Calculated properties

H2O adsorbed on TiN(111) with a full monolayer of NH at the next N lattice sites, 1.08 intact molecules per nm² / vdW-DF2 (remark: not checked against measurements; an idealized termination) / E_ads (negative for stable adsorption): -0.24 eV
Mo(C6H6)2 adsorbate on non-crystalline Al2O3 with an areal density of 7.2 OH groups per nm², 0.90 intact molecules per nm² / r²SCAN+rVV10 (remark: not checked against measurements; one small patch, and a learned potential made the glass; the surface is metastable, as it has a lower form) / E_ads (negative for stable adsorption): -0.93 eV
Si2Cl6 on Ni-terminated delta-Ni2Si(100) (axes b < a < c) / rev-vdW-DF2 (remark: this method missed its lab check) / adsorption energy (negative values indicate binding): -1.10 eV / formation energy relative to HCl(g), SiH4(g) and H2(g): -5.85 eV
Ru(acac)3 adsorbed on amorphous Si3N4 with 4.3 NH2 and 4.3 NH per nm², coverage 0.43 per nm², intact / RPBE-D3//r²SCAN+rVV10 (remark: not checked against measurements; one small patch, and a learned potential made the glass; the surface is metastable, as it has a lower form) / E_ads (negative for stable adsorption): -1.14 eV
Ru(PhEt)(chd) adsorbed on Ru(10-11), PhEt: ethylbenzene, chd: 1,3-cyclohexadiene / rev-vdW-DF2 (remark: this method missed its lab check) / adsorption energy (negative values indicate binding): -2.16 eV / formation energy (reference species: Ru(s), CH4(g), H2(g)): 12.69 eV
SiH(NMe2)3 adsorbed on Ge(100)-(2×1), with one H on each dimer atom, 0.78 intact molecules per nm² / ωB97M-V//r²SCAN+rVV10 (remark: not checked against measurements) / E_ads (negative for stable adsorption): -0.76 eV
HBr on Si-terminated TiSi(210) (b < c < a setting) / RPBE//rev-vdW-DF2 (remark: the same calculation in rev-vdW-DF2 missed its lab check) / adsorption energy (negative values indicate binding): -0.10 eV
MoCl4 adsorbed on Cl-precovered Mo(110) with 5.3 Cl atoms per nm², slab area 1.12 × 10⁻¹⁴ cm² per cell / r²SCAN+rVV10//rev-vdW-DF2 (remark: the same calculation in rev-vdW-DF2 missed its lab check on clean surfaces; the layer rearranges into a higher form than its reference, and a lower one may exist; it may split as it lands) / adsorption energy (negative values indicate binding): -4.49 eV
TaCl5 adsorbed on Ir(111), with a quarter layer of O in fcc hollows (2×2), coverage 0.98 per nm², intact / vdW-DF2 (remark: not checked against measurements; at best metastable, as a reacted form is lower in r2SCAN+rVV10; a bond of the surface opens) / E_ads (negative for stable adsorption): -1.92 eV
AlHMe2 adsorbed on Si(100)-(2×1), with one OH and one H on each dimer, and every OH on the same side of the row, 0.85 intact molecules per nm² / r²SCAN+rVV10 (remark: not checked against measurements; counts from the monomer, though the vapour can be largely dimers) / E_ads (negative for stable adsorption): -1.45 eV
B2H6 adsorbed at the bare (-111) face of monoclinic HfO2, 0.76 intact molecules per nm² / r²SCAN+rVV10 (remark: not checked against measurements; at best metastable, as a reacted form is lower in r2SCAN+rVV10) / E_ads (negative for stable adsorption): -0.61 eV
GaMe3 adsorbed on a free monolayer of MoS2, coverage 0.72 per nm², intact / r²SCAN+rVV10 (remark: not checked against measurements) / E_ads (negative for stable adsorption): -0.49 eV